DFT results

F on the O site neighboring interstitial F in monoclinic ZrO₂ (charge +1, spin 1/2, on the O site with 3 Zr at a mean 2.09 Å, about C1 symmetry, nucleus: Zr with 6 O at 2.05 to 2.29 Å and 2 F at 2.25 to 2.30 Å, 2.29 Å from the atom with the most spin) was studied in hybrid DFT (HSE06) (remark: the isotropic part is numerically unsure by about 3 MHz; the isotropic part lacks core polarization), where its principal ⁹¹Zr hyperfine value (smallest in size) equals 6.13 MHz, its principal ⁹¹Zr hyperfine value (middle in size) equals 6.53 MHz and its principal ⁹¹Zr hyperfine value (largest in size) equals 7.35 MHz.